First-principles data

[HSE06+D3(BJ)] In2Bi2SSeTe4 (space group Cm): calculated bandgap energy = 0.6 eV
[DFT (r2SCAN)] La4YSn3 (space group I4/mcm), (101)-oriented surface, 8.3 Å thick film: calculated bandgap energy = 0.0 eV
[hybrid DFT (HSE06)] ZrPtIn (space group F-43m), (110)-oriented surface, 6.7 Å thick film: calculated bandgap energy = 0.0 eV
[hybrid DFT (HSE06)] Mn4FeRu3Ni4Ga4 (space group P-43m): calculated bandgap energy = 0.0 eV